First-principles data

the HF adsorption complex on an isolated two-dimensional MoSe2 single layer (coverage 0.66 per nm², intact) was studied in rev-vdW-DF2//r²SCAN+rVV10 (remark: not checked against measurements), where its adsorption energy, defined as E(adsorbate/surface) − E(surface) − E(free adsorbate) equals -0.14 eV.
Within r2SCAN, the nitrogen-nitrogen pair (N_O–N_O) in ZnGaInO4 in P2/m (Ga and Zn ordered in rows, charge -1, C1 symmetry) is found to have a ⟨d(N–Ga)⟩ (2 neighbors, defect N with the smaller minimum N–Ga distance) of 1.872 angstrom, a mean bond length d_N–Ga over 2 bonds of the defect N whose shortest bond to Ga is the longer of the two of 1.922 angstrom and a total spin magnetic moment of 1 μ_B.